Within DD-PBE0 on HSE06 geometries, a pair made of a La dopant on a Hf site and a Ta dopant on a Hf site in ferroelectric orthorhombic hafnia (charge -1, spin 1/2, about C1 symmetry, nucleus: Hf with 7 O at 2.03 to 2.27 Å, 3.43 Å from the atom with the most spin) (remark: the electron may be partly the host's own) is found to have a net spin on the atom (in its Voronoi cell) of 0.001 electrons.